Computed values

When a neutral Ti monovacancy (V<sub>Ti</sub>) in TiN [P6<sub>3</sub>/mmc, No. 194] (36-atom cell, N-rich) is calculated with DFT (PBE) (remark: doubtful: it includes the strain energy of another functional's geometry), the formation energy is 0.83 eV.